Simulation summary

monoclinic CsCu4RbS8V2 [Pm, no. 6] by DFT (PBEsol) => B_0 25 GPa
Hf2AgCu [P4mm] by hybrid DFT (HSE06) => DOS within ~0.2 eV of E_F 0.459 states/eV per atom, mean Fermi velocity ⟨v_F⟩ 5.148 10⁵ m/s, G_H 56.93 GPa, aggregate Young's modulus Y (VRH) 147.9 GPa, elastic stiffness c11 179.7 GPa, elastic stiffness c12 87.73 GPa